Computed values

According to G0W0 with spin-orbit coupling, Ga<sub>4</sub>Sr<sub>3</sub>O<sub>9</sub> (No. 2) has a computed band gap of 5.53 eV.
According to DFT-PBEsol, chalcopyrite CuBSe<sub>2</sub> has a formation energy of -0.13 eV/atom.
According to RPBE, a (010)-oriented surface of Zn<sub>2</sub>CuSr<sub>2</sub> (No. 63) (remark: relaxed again to a volume 10% larger than its try's) has an adsorption energy of H by RPBE of -0.17 eV.
According to r²SCAN+rVV10, a (211)-oriented surface of Bi<sub>2</sub>SnMg (No. 122) has a surface energy of 0.50 J/m2.